According to rev-vdW-DF2//r²SCAN+rVV10, the reaction C6H4N3* + H* → benzotriazole at a full inhibitor layer of benzotriazole (bound by benzotriazole + OH* → C6H4N3* + H2O; 2.1 per nm²) on amorphous SiO2 with 4.1 OH per nm² (1.45 nm² cell) (remark: r2SCAN+rVV10 missed its lab check on layers' densities and losses; one patch of a glass that a learned potential made; the saddle covers only part of the step; the slab has a lower form) has an energy barrier of 1.76 eV. At the r²SCAN+rVV10 level, the reaction GaCl3(g) → GaCl2* + Cl* (dissociative adsorption) at two neighbouring rebonded atoms at a step's foot (bare Si and bare Si) on 2×1-reconstructed Si(001) with rebonded SB steps, otherwise H-terminated (slab model with a 4.73 nm² lateral cell) (remark: this method missed its lab check on barriers; no saddle was found) shows a reaction barrier referenced to the starting point of the path of 0.00 eV.